DFT results

HfZrO4 in Pc, Al on Hf's site next to a vacancy of O, an ordered alloy, in its lowest form at each charge by DD-r²SCAN (remark: not checked against measurements) => relaxation volume at charge +1, Fermi level at the top of the valence band -0.5 Å³, relaxation volume in charge state +1 with the Fermi level at the conduction band minimum 1.7 Å³, biaxial strain coefficient of the formation energy ((001) plane, tensile strain positive) in charge state +1, Fermi energy at the valence-band maximum 39 meV/%, strain coefficient of the formation energy for uniaxial stress along [100], tension positive, charge state q = +1, EF = VBM -11 meV/%
OH-terminated amorphous InGaZnO4 (6.9 OH/nm²), reaction O-TiCl3* + H2O → O-TiCl2(OH)* + HCl (co-reactant's ligand exchange; following O-H* + TiCl4 → O-TiCl3* + HCl; the grafted Ti is bonded to one O and one OH of the surface), 1.16 nm² cell by r²SCAN+rVV10 (remark: not checked against measurements; one patch of a glass that a learned potential made) => reactant adsorption energy (negative if bound) -0.89 eV, reaction energy ΔE, separated reactants → separated products 0.00 eV, energy of the adsorbed products relative to the separated reactants, before desorption -0.40 eV, desorption energy of the gas-phase product 0.40 eV
Q³ α-cristobalite SiO2(101) surface (4.9 SiOH nm⁻²), band of the O-H stretch of OH bonded to Si (one mode per cell) at the reacting site after the step O-H* + Hf(OMe)4 → O-Hf(OMe)3* + MeOH, 1.6 nm² cell by rev-vdW-DF2 (remark: such values missed their lab check in r2SCAN+rVV10; the product may have lower forms) => harmonic frequency 3670 cm^-1
c-indium(III) oxide, In-site Pd (Pd_In), on the 8a site with 6 O neighbours at a mean 2.18 Å by r²SCAN with HSE06 band edges + a polaron self-interaction correction => E_ZPL (hole capture, initial charge 0) 2.02 eV, structural relaxation energy after a defect of charge 0 captures a hole 0.91 eV, mean phonon energy Eph for capture of a hole by the 0 charge state 52 meV, lower-bound Huang-Rhys factor for capture of a hole by the defect with charge 0 17.4, classical barrier for nonradiative hole capture in charge state 0 0.34 eV, photoluminescence linewidth at 300 K for recombination of a valence-band hole with the defect in charge state 0 0.59 eV
the gas-phase dissociative electron attachment e⁻ + AlMe2(SMe) → AlMe2 + SMe⁻ by B2GP-PLYP-D3(BJ)//ωB97X-D3(BJ) (remark: not checked against measurements) => minimum energy thermochemically required for the reaction at 0 K 2.18 eV
amorphous Al2O3 with 7.2 OH per nm², reaction [C2H5S]* + MoO2Cl2 → Cl* + [C2H5S]MoO2Cl at a full inhibitor layer of ethanethiol (bound by EtSH + OH* → C2H5S* + H2O; 4.5 per nm²), less one molecule per cell,, 1.11 nm² cell, gas at 10 Pa by transition-state theory on rev-vdW-DF2//r²SCAN+rVV10 (remark: not checked against measurements; one patch of a glass that a learned potential made; the slab has a lower form; with estimated vibrations) => log10 k_fwd (k_fwd in s⁻¹, adsorbed reactant) at 400 °C 7.7
polar Pca2₁ orthorhombic Hf0.5Zr0.5O2, (001) film at -1% biaxial strain, one quasi-random Hf16Zr16O64 cell by r²SCAN+rVV10 => mean Born charge of hafnium 5.25 e, mean Born charge of zirconium 5.34 e, mean Born charge of oxygen -2.65 e
face-centered tetragonal indium, (100) top surface, current in that plane and perpendicular to [010], single crystal with fully diffuse surfaces by r²SCAN + a Boltzmann size-effect model => film resistivity ρ at t = 5 nm, T = 295 K 15.8 micro-ohm cm, film resistivity ρ at t = 10 nm, T = 295 K 13.1 micro-ohm cm, film resistivity ρ at t = 20 nm, T = 295 K 11.6 micro-ohm cm
elementary step C2* → 2C* on the (211) facet of Ir by rev-vdW-DF2 => transition-state C–C bond length for the bond being broken 2.25 Å, magnitude of the imaginary frequency at the transition state in the rigid-slab approximation 312 cm^-1, Bader charge on the adsorbate in the transition state (net) -0.77 e, E_ZPE(TS) − E_ZPE(IS) -0.04 eV
H interstitial near the amorphous HfO2/amorphous In3GaZn2O8 interface, 3.0 Å into the amorphous In3GaZn2O8 from interface 1, bonded to 1 O at charge +1, bonded to 1 Hf + 1 Zn at charge -1, Fermi level at the VBM of amorphous In3GaZn2O8, against H2 molecules by HSE06 (remark: one site in one model; not checked against measurements) => E^f (q = +1) -2.94 eV, E^f (q = 0) 2.39 eV
cubic NiAl (nickel monoaluminide) in Pm-3m, No. 221, freestanding 1.29 nm (100) film, 9 atomic layers, both faces Al-terminated, with 6.1 N atoms/nm² adsorbed in an ordered layer on the top face by PBEsol on rescaled r²SCAN geometries => DOS at EF per conductor atom 0.510 states/(eV atom)
Mo(111) with adsorbed HBr by rev-vdW-DF2 (remark: this method missed its lab check) => E_ads (negative if bound) -0.45 eV
zinc-blende cadmium telluride in F-43m, No. 216, Te-site Sn (Sn_Te) by DD-RSH-CAM (remark: spin-orbit coupling matters here, and is left out) => transition level ε(2+/0) measured from the VBM 0.78 eV, transition level ε(2+/0) measured down from the CBM 1.18 eV, acceptor ionization energy (0/-) 1.16 eV, transition level ε(0/-) measured down from the CBM 0.81 eV
fragmentation of gas-phase IrCl(OH)⁺ to OH⁺ and neutral IrCl by ωB97M-V//ωB97X-D3(BJ) (remark: not checked against measurements; a ground state's spin is unsure; spin-contaminated) => energy of dissociation at 0 K 7.25 eV
Sc2Rh5GaB2 in P4/mbm, r2SCAN structure by HSE06 + Boltzmann transport with a constant relaxation time (remark: the same calculation in r2SCAN missed its lab check on Hall coefficients for a constant mean free path; so anisotropic that a polycrystal's value can lie far from the mean) => normal Hall coefficient at 295 K (low field along a, negative for n-type conduction) 5.95 ×10⁻¹⁰ m³/C, low-field ordinary RH (295 K, H ∥ c) 15.8 ×10⁻¹⁰ m³/C, directionally averaged low-field Hall coefficient R0 at T = 295 K 9.25 ×10⁻¹⁰ m³/C
adlayer of CuCp on Cu(111), 1.41 nm² cell by RPBE//rev-vdW-DF2 (remark: not checked against measurements) => integral formation energy per adsorbate at 0.7 nm⁻², Cu(s)/CH4(g)/H2(g) references 6.90 eV, integral formation energy per adsorbate at 1.4 nm⁻², Cu(s)/CH4(g)/H2(g) references 7.11 eV, integral formation energy per adsorbate at 2.1 nm⁻², Cu(s)/CH4(g)/H2(g) references 7.25 eV, integral formation energy per adsorbate at 2.8 nm⁻², Cu(s)/CH4(g)/H2(g) references 7.18 eV, integral formation energy per adsorbate at 3.5 nm⁻², Cu(s)/CH4(g)/H2(g) references 7.38 eV, integral formation energy per adsorbate at 5.0 nm⁻², Cu(s)/CH4(g)/H2(g) references 7.74 eV
pair of neutral Cl and Ni atoms in vacuum, lowest electronic state found, relative to the separate atoms by scalar-relativistic CCSD(T) (remark: not checked against measurements) => interatomic potential energy U(r) at r = 1.8 Å -3.002 eV
free-standing (110) slab of tetragonal (P42/nmc) ZrO2 with 4 cation layers, indexed on a 3.6 × 3.6 × 5.2 Å cell, in-plane lattice relaxed, with areas as cut, bare, held to its symmetry by PBEsol on r²SCAN+rVV10 geometries (remark: not checked against measurements; keeps its phase only while its symmetry is held) => specific surface energy (mean of both faces) 1.93 J/m², energy measured from that of the bulk P21/c monoclinic structure 873.7 meV per cation, magnitude of the vacuum potential step across the slab 0.00 eV
gaseous GaMe(nPr)⁺, singlet, cation of: methyl(propyl)gallium by ωB97X-D3(BJ) => q_Hirshfeld(Ga) 0.80 e, charge on the methyl ligand from Hirshfeld population analysis 0.05 e, Hirshfeld charge on the propyl ligand 0.16 e
non-crystalline In–Ga–Zn oxide with [In]:[Ga]:[Zn] = 1:2:1, O atom (neighbours Ga at 1.95 Å (which has 5 O), Ga at 2.09 Å (5 O), In at 2.13 Å (4 O), In at 2.32 Å (6 O); 2.85 Å from the defect) at interstitial H (charge -1; as H on metal; nearest metals In at 1.8 Å, In at 2.6 Å, In at 3.2 Å, In at 3.4 Å and Ga at 3.4 Å) by r2SCAN (remark: not checked against measurements; a learned potential made the glass; usually not the lowest form at this charge; without the cell's charged background, about 0.2 eV higher per unit of positive charge; with the core hole its sign may differ) => initial-state oxygen 1s core-electron binding energy minus its mean value in the film without defects 0.02 eV, defect-induced initial-state shift in the O 1s binding energy of the same atom 0.39 eV
reaction CoCl2* + SiH3* → CoCl* + SiH3Cl* on the Si-terminated CoSi2(111) surface by harmonic transition-state theory on RPBE//rev-vdW-DF2 (remark: only an estimate, as no saddle converged; further bonds break past the saddle) => log10 k_fwd (s⁻¹ per site, unit coverages) at 200 °C 5.9, log10 k_fwd (s⁻¹ per site, unit coverages) at 300 °C 6.9, log10 k_fwd (s⁻¹ per site, unit coverages) at 400 °C 7.7, log10(k_rev/s⁻¹) at 300 °C, per site at unit coverages 9.5
Ru(0001), with a quarter layer of O in hcp hollows (2×2), Si atom (bonded to 3 H and N; Si-N 1.78 Å) of intact adsorbed trisilylamine, coverage 0.99 per nm² by r²SCAN+rVV10 (remark: at best metastable, as a reacted form is lower) => bond distance R(Si–H) 1.48 Å, height along the surface normal, measured from the adsorbate-free slab's topmost heavy atom 2.5 Å
Mo substituting for Al at the Σ3 (112)[1-10] symmetric tilt grain boundary in CsCl-type RuAl, substituting for Al 1.4 Å from the boundary plane, one solute atom per 0.87 nm² by r2SCAN (remark: not checked against measurements; the host has moments that may be an artifact) => impurity segregation energy with respect to a substitutional lattice site in bulk RuAl (negative if bound) 0.24 eV
CH3CH(O)CH2NCH2* → CH3CH(O)CH2NCH* + H* step on the Ni-terminated δ-Ni2Si(100) slab (axes b < a < c) by optB88-vdW//rev-vdW-DF2 (remark: the same calculation in rev-vdW-DF2 missed its lab check) => activation energy from the adsorbed reactant 0.57 eV
CuAl2 in I4/mcm, free-standing 0.6 nm diameter [100] nanowire, 12 atoms per repeat, as Al8Cu4 by r2SCAN (remark: this method missed its lab check on elements' work functions; partly reconstructed from the ideal cut) => electron work function 4.18 eV
non-crystalline In–Ga–Zn oxide with [In]:[Ga]:[Zn] = 1:3:6, Zn atom (bonded to 4 O; 4.00 Å from the defect) at interstitial H (charge +1; as a hydroxyl; nearest metals Zn at 2.4 Å, Zn at 2.5 Å, Zn at 2.5 Å, Zn at 2.6 Å and Ga at 2.8 Å) by HSE06 on r²SCAN geometries (remark: such values missed their lab check; a learned potential made the glass) => ⁶⁷Zn quadrupole coupling constant (C_Q) 37.2 MHz
hydrogenated amorphous silicon, with 10% H (modelled as H12Si108), one NH3 molecule, at one cell's lowest site, centred 1.62 Å from the nearest atom of the undisturbed glass, closest contact N to Si 1.90 Å, at rest by r²SCAN+rVV10 (remark: a learned potential made the glass; bonds of the glass change) => net Bader charge on the molecule -0.01 e, largest bond distance within the molecule 1.029 Å, largest shift in position of a host atom 1.84 Å, glass deformation energy E_def 0.81 eV, host distortion energy retained after the gas is removed 0.52 eV
pair of neutral F and Cl atoms in vacuum, lowest electronic state found, classical scattering by the repulsive part of the potential, Cl striking F at rest, by laboratory energy by scalar-relativistic r²SCAN (remark: not checked against measurements) => Sn(E = 287 eV) 269 eV Å², Sn(E = 860 eV) 486 eV Å², Sn(E = 2866 eV) 718 eV Å², Sn(E = 8598 eV) 856 eV Å²
pair of neutral Ni and Br atoms in vacuum, lowest electronic state found, head-on collision, by centre-of-mass energy by scalar-relativistic LDA (remark: not checked against measurements) => internuclear separation at closest approach for E = 1 eV 1.581 Å, internuclear separation at closest approach for E = 3 eV 1.527 Å, internuclear separation at closest approach for E = 10 eV 1.401 Å, internuclear separation at closest approach for E = 30 eV 1.224 Å, internuclear separation at closest approach for E = 100 eV 0.993 Å, internuclear separation at closest approach for E = 300 eV 0.792 Å
Si(100)-2×1 surface saturated with H–Si–Si–NH2 dimers, all oriented the same way within a row, C atom (bonded to H and 2 C; one of 3 alike) of intact adsorbed MgCp2, coverage 0.85 per nm² by PBEsol ΔSCF on r²SCAN+rVV10 geometries (remark: its lab check passed, but had no case like this; partly dissociated, with a bond stretched by over 18%) => C 1s XPS peak position on a binding-energy scale zeroed at the adsorbate-free surface's vacuum level and calibrated with one measured line 287.26 eV
4H-SiC in P63mc, Al on Si's site next to a vacancy of C, 4H polytype, charge 0, spin 1/2, on the hexagonal site of C and the quasi-cubic site of Si, about Cs symmetry, nucleus: Si with 4 C at 1.88 to 1.89 Å, 3.04 Å from the atom with the most spin, mean of 2 alike by r²SCAN on HSE06 geometries (remark: the isotropic part lacks core polarization) => Fermi-contact hyperfine coupling a for silicon-29 -23.1 MHz, ²⁹Si anisotropic hyperfine parameter b (with A∥ = a + 2b) -1.95 MHz
pair of neutral Na and Tl atoms in vacuum, lowest electronic state found by scalar-relativistic r²SCAN => E(next) − E(lowest) for the electron configurations found at R = 0.9 Å 0.28 eV, E(next) − E(lowest) for the electron configurations found at R = 1 Å 0.11 eV, E(next) − E(lowest) for the electron configurations found at R = 1.1 Å 0.87 eV, E(next) − E(lowest) for the electron configurations found at R = 1.2 Å 0.65 eV, E(next) − E(lowest) for the electron configurations found at R = 1.3 Å 0.51 eV, E(next) − E(lowest) for the electron configurations found at R = 1.4 Å 0.41 eV